[PBEsol+DMFT at 600 K, paramagnetic] NbSi2N4 [#194], double counting: following, bands: pbesol, kelvin: 600: PM-state E_gap (DMFT) = 0.0 eV, correlation-induced mass enhancement calculated with DMFT = 1.30, Sommerfeld parameter γ per f.u. in dynamical mean-field theory (DMFT) = 8.4 mJ/(mol K²), largest PM-state long-lived site magnetic moment along one axis calculated with DMFT = 0.30 μ_B, maximum root-mean-square z component of the instantaneous local moment in DMFT = 1.58 μ_B
[DFT-r2SCAN] TiMnB4 [Pbam] (remark: the magnetic order is undecided): largest site-resolved magnetic moment = 1.57 μ_B, volume magnetization μ_0M = 0.00 T, Fermi-level spin polarization magnitude = 0.00 %, min(E_non-FM) − E_FM = -3 meV per magnetic atom
[r²SCAN+U] manganese tin oxide (MnSn2O6) [#136]: modulus of rigidity (G) = 107 GPa, Young's modulus E = 275 GPa
[DFT-r2SCAN] Gd2NF3 [#72]: calculated density = 6.90 g cm⁻³, energy above the lowest-energy combination of other phases = 70 meV atom⁻¹, E_coh = 6.05 eV per atom
[r²SCAN+U] anatase HfO2 [I41/amd]: heat of formation = -3.87 eV per atom [expt.: HfO2 (phase not stated): formation enthalpy = -271.5 kcal/mol, or -3.924 eV/atom (298 K)]
[DFT-r2SCAN] LiBaSr2Sc2GaAs2O5 [#74]: modulus of rigidity (G) = 56 GPa, Young's modulus E = 137 GPa
[DFT-PBEsol] titanium chromium cobalt silicide (Ti3CrCo4Si4) [#6], (20-1) facet: surface formation energy = 2.71 J/m2
[r²SCAN+U+rVV10] cupric oxide [#15]: calculated density = 6.77 g cm⁻³ [expt.: CuO (tenorite, C2/c): density = 6.509 g/cm³ (299 K, X-ray density)]